CNOTi6 (P42nm) was studied in r2SCAN (remark: doubtful: the cell and its end members may not have kept one structure), where its excess enthalpy over a mechanical mixture of P42/mnm Ti6C2N and P42/mnm Ti6O2N equals -25.49 meV/atom.

Within HSE12s, Ti12CO3N2 (Cmm2) (remark: doubtful: the cell and its end members may not have kept one structure) is found to have an excess enthalpy over a mechanical mixture of P42/mnm Ti6C2N and P42/mnm Ti6O2N of -13.18 meV/atom.